DFT results

Formula	Space group	System	Method	Remark	Result
ZB GaN containing 12.5% beryllium and 12.5% tin (cation basis)	-	stress-free, one quasi-random Ga36Be6Sn6N48 cell	PBEsol	not checked against measurements	a-axis length 4.490 Å
OH-terminated α-Al₂O₃(0001) with 15.3 bridging OH nm⁻²	-	band of the antisymmetric C-H stretch of CH2 bonded to two C (mixed with the antisymmetric C-H stretch of CH2 bonded to C and Si; antisymmetric C-H stretch of CH3 bonded to C; one mode per cell) at the reacting site after the step O-H* + Si(nPr)Cl3 → O-Si(nPr)Cl2* + HCl, 1.4 nm² cell	PBEsol	not checked against measurements; the product may have lower forms; rough, from few k-points	integrated IR absorption intensity per cell, summed over both in-plane polarisations 8.7 km/mol
(101) surface of α-cristobalite SiO₂ with 4.9 Q³ silanols/nm²	-	band of the bend of OH bonded to Hf and Si (one mode per cell) at the reacting site after the step O-HfBr3* + H2O → O-HfBr2(OH)* + HBr (earlier: HfBr4 binds at O-H and loses Br as HBr), 1.6 nm² cell	rev-vdW-DF2	such values missed their lab check in r2SCAN+rVV10; the product may have lower forms	harmonic frequency ω 955 1/cm
bare Au(111) substrate	-	ordered monolayer of the phosphonic acid C11H23O3P (R-PO(OH)2 → RPO3H* + ½ H2, R = undec-10-enyl), 4.58 molecules per nm², 1 per cell	rev-vdW-DF2	without the herringbone reconstruction	number of gauche defects in the chains 0 per cell; average number of bonds between adsorbate and surface, N_b 2 per molecule; mean d(O_mol–Au_surf) 2.27 Å
isolated HfO₂(100) slab of 8 cation layers cleaved from the bulk polar orthorhombic Pmn21 phase	-	indexed on a 3.4 × 5.1 × 3.8 Å cell, with 3 H2O taken up on each face per 39 Å² cell	r²SCAN+rVV10	the same calculation in HSE06 missed its lab check; sensitive to the arrangement of H; the k-mesh can miss a band edge	ionization energy from the bulk VBM averaged over both surfaces 5.98 eV
silylation channel of the gas-phase VOCl₃ + SiHCl₃ reaction leading to VO(SiCl₃)Cl₂ + HCl	-	-	ωB97X-D3(BJ)	-	ΔS‡ (298 K, 1 bar, singlet path, vs. separated reactants) -162.4 J/(mol K); ZPVE term in the enthalpy barrier for the singlet channel with respect to infinitely separated reactants -6.5 kJ mol⁻¹
O at an interstitial site in amorphous In-Ga-Zn oxide (In:Ga:Zn = 1:2:1 at. ratio)	-	at a site where it rests at charge 0 as a peroxide ion, with O bonded to Zn at 2.03 Å, In at 2.17 Å, and O bonded to In at 2.18 Å, In at 2.25 Å, In at 2.52 Å, Fermi level at the conduction band minimum, against ½O2	DD-PBE0	a learned potential made the glass; not checked against measurements, and a related check on crystals missed; one site in one model; a lower form exists	defect formation energy, q = -2 -3.09 eV
diamond cubic Si	Fd-3m	Bi on Si's site next to interstitial Si, net spin 0 μB at charge +1 and 1 μB at charge 0, in a metastable form at charge +1	DD-r²SCAN	it has rearranged away from the named sites; such values missed their lab check	reorganization energy in charge state +1, from the optimized geometry of charge state 0 0.03 eV; S_HR in charge state +1, from the geometry of charge state 0 3.1; energy of the effective phonon mode at charge +1, 1D configuration coordinate for the +1/0 transition 11 meV; reorganization energy in charge state 0, from the optimized geometry of charge state +1 0.04 eV; S_HR in charge state 0, from the geometry of charge state +1 3.2; energy of the effective phonon mode at charge 0, 1D configuration coordinate for the +1/0 transition 12 meV
tetragonal strontium titanate	I4/mcm, no. 140	Ir substitutional on Ti, net spin 3 μB at charge +2 and 2 μB at charge +1	HISS	depends on the cell's size; may include a distortion of the host itself; such values missed their lab check	E_em for electron capture at q = +2 (vertical, if radiative) 1.58 eV; vertical photoionisation energy for electron release from charge state +1 3.51 eV; E_em^vert (h⁺ capture, initial q = +1) 0.55 eV; vertical excitation energy from the VBM to the defect level, initial charge state +2 2.48 eV
WF6 adsorbed on β-Si3N4(10-10) with 4.5 NH2 and 4.5 NH per nm²	-	coverage 0.76 per nm², intact	rev-vdW-DF2//r²SCAN+rVV10	not checked against measurements; a bond of the surface opens	E_ad (negative values indicate attraction to the surface) -1.00 eV
nitrogen substituting for oxygen near the interface of amorphous Al₂O₃ on amorphous InGa₃Zn₂O₈	-	0.2 Å into the amorphous InGa3Zn2O8 from interface 1, at a site bonded to 1 Al + 1 Ga + 1 Zn, Fermi level at the VBM of amorphous InGa3Zn2O8, against N2 molecules and O2 molecules	r2SCAN	one site in one model; a nearby site is lower; a lower state of another sort isn't counted; includes a wider rearrangement of the stack; not converged with the cell's size; an unsure charge correction; its depth differs with its charge; not checked against measurements	formation energy (q = +5) 0.94 eV
vitreous LaAlO₃	-	one Ne atom	transition-state theory on rev-vdW-DF2 on r²SCAN+rVV10 geometries	not checked against measurements; a learned potential made the glass; uncertain by an order of magnitude or more; a real film may be far more permeable; in some cells the top is approximate, as no saddle converged	dilute-gas permeability at 25 °C (log10 of the value in mol/(m s Pa), median of 5 cells) -47.4; dilute-gas permeability at 200 °C (log10 of the value in mol/(m s Pa), median of 5 cells) -35.1; dilute-gas permeability at 400 °C (log10 of the value in mol/(m s Pa), median of 5 cells) -28.8
Ga-Zn-O in the amorphous phase (Ga:Zn at. ratio 5:1)	-	O atom (of a hydroxyl; neighbours Ga at 1.91 Å (which has 5 O), Ga at 1.91 Å (6 O); H at 0.971 Å; 0.97 Å from the defect) at interstitial H (charge +1; as a hydroxyl; nearest metals Ga at 2.3 Å, Ga at 2.4 Å, Ga at 2.7 Å, Ga at 2.9 Å and Ga at 3.1 Å)	r²SCAN ΔSCF	a learned potential made the glass; without the cell's charged background, about 0.2 eV higher per unit of positive charge	O 1s core-level binding energy shift relative to the O average in the defect-free film 1.04 eV
aqueous Si-O bond breaking by two HF etchant molecules in the Si(OSiH₃)(CH₃)₂-OSiH₃ cluster model of low-k carbon-doped oxide	-	3 further explicit waters, etchant at 1 mol/L, its parts already together, direct path with no adduct	ωB97M-V/SMD//B3LYP-D4	this method missed its lab check	activation free energy at 25 °C (largest rise from the reactants or any earlier minimum) 77.3 kJ mol⁻¹; log10(k_Eyring/s⁻¹) per bond at 25 °C with 1 mol/L pre-associated etchant -0.7
4H-SiC	P63mc	Mg on Si's site next to interstitial C, on the quasi-cubic site of Si, net spin 0 μB at charge +2 and 1 μB at charge +1, in a metastable form at charge +1	HSE06	the same atoms are lower as another defect; such barriers missed their lab check, and real ones can be far lower	ΔE_b for e⁻ capture (Marcus), initial charge state +2 1.21 eV; classical barrier to hole trapping by the defect in charge state +1, from configuration-coordinate curves 0.12 eV; ΔE_b for h⁺ capture (Marcus), initial charge state +1 0.10 eV
wurtzite aluminum nitride	P6₃mc, no. 186	complex formed by a Ge substitutional on Al and a Hf substitutional on Al, in its lowest form at each charge	DD-r²SCAN	not checked against measurements	P_min (q = 0), lowest principal value of the elastic dipole tensor P_ij (P > 0 for expansion) 11.2 eV; intermediate eigenvalue of the elastic dipole tensor in charge state 0 (positive for lattice expansion) 19.6 eV; highest principal component of the elastic dipole tensor, P_max (charge state 0, positive for expansion of the host) 28.1 eV
a bilayer of BiTeI (I-Bi-Te from the bottom) on BiTeI (Te-Bi-I from the bottom) in AbC BcA stacking	-	sites lettered from the bottom, anions in capitals	r²SCAN+rVV10	not checked against measurements	valence band maximum with respect to the top-side vacuum level, at 0.24 of the Γ→K distance -5.771 eV; wavefunction weight on layer 1 from the bottom at the valence band edge E_v 50 %; wavefunction weight on layer 2 from the bottom at the valence band edge E_v 50 %; E_CBM(Γ) − E_vac (top side) -4.047 eV; layer 1 contribution to the CBM (layers counted from the bottom) 50 %; layer 2 contribution to the CBM (layers counted from the bottom) 50 %
the reaction NH3* + Cl* → NH2* + HCl* on Al-terminated D023-ZrAl3(110)	-	-	r²SCAN+rVV10//rev-vdW-DF2	not checked against measurements	ΔE_r (each adsorbed species calculated separately) 1.05 eV
Al(CH₃)₂ adsorbed at 7.3 I nm⁻² precoverage on the Al-terminated γ-TiAl(110) surface	-	1.37 nm² cell	r²SCAN+rVV10//rev-vdW-DF2	the same calculation in rev-vdW-DF2 missed its lab check on clean surfaces; the surface itself rearranges; the layer rearranges into a lower form than its reference; an adsorbed state may be short-lived; the layer has a lower arrangement that the search missed; the search may have missed a lower arrangement of the layer; may include a further rebuilding of the surface; the slab's lower magnetic state isn't used; it binds differently on the clean surface	change in adsorbate binding energy from the clean surface (positive = weakened, negative = strengthened) 0.31 eV
nickel monosilicide	Pnma, no. 62	oxygen trapped by the silicon vacancy, O next to 1 Si and 3 Ni, including the vacancy's formation, O taken from H2O with release of H2, removed Si referred to the pure element	RPBE on rescaled r²SCAN geometries	not checked against measurements	heat of solution without zero-point correction 3.35 eV; ZPE-corrected solution energy (ZPE from r2SCAN) 3.14 eV
gallium arsenide	F4̄3m, no. 216	boron on the gallium sublattice at the Ga-core 30° Shockley partial dislocation, Burgers vector 1/6⟨112⟩, line along ⟨110⟩, glide plane (111), core structure: glide set, with its core atoms paired along the line, one defect per 16.0 Å of line	dielectric-dependent r²SCAN hybrid on r²SCAN geometries	the same calculation in r2SCAN missed its lab check in Si	binding energy to the dislocation in charge state 0 (positive = attractive) 0.38 eV
hydroxylated (111) surface of bixbyite-type Y₂O₃ with a bridging OH coverage of 3.1 nm⁻²	-	surface Y atom (bonded to 5 O, and to O of the adsorbate; 1.2 Å below the adsorbate-free surface's top heavy atom) beside the adsorbed product of the step OH* + CF3COOH → O2CCF3* + H2O, coverage 0.52 per nm²	r²SCAN ΔSCF on r²SCAN+rVV10 geometries	its lab check passed, but had no case like this; its calibration, in a metal, may not carry over; the product may have lower forms; less sure for a transition metal in a compound	E_B(Y 3d5/2) (adsorbate-free surface E_vac = 0, calibrated to one experimental line) 160.58 eV
silicon dangling bond with two O back-bonds and one Si back-bond near the SiO₂/Si(111) interface	-	1.4 Å into the amorphous SiO2 from interface 1, total charge 0, reaction: Si• + HCl → Si-Cl + H	HSE06	one path at one site in one model; the released atom ends up bonded, not free; an end point may not be fully relaxed; the path dips below its start; not checked against measurements	reaction energy ΔE_r (E_FS − E_IS) -1.24 eV
homogeneous gas-phase protolytic reaction between SiHCl₃ and (CH₃)₃CNH₂ producing SiHCl₂NHC(CH₃)₃ and HCl	-	-	ωB97M-V//ωB97X-D3(BJ)	-	Eckart transmission coefficient for the highest-energy transition state at 100 °C 1; Eckart transmission coefficient for the highest-energy transition state at 200 °C 1; Eckart transmission coefficient for the highest-energy transition state at 300 °C 1; Eckart transmission coefficient for the highest-energy transition state at 400 °C 1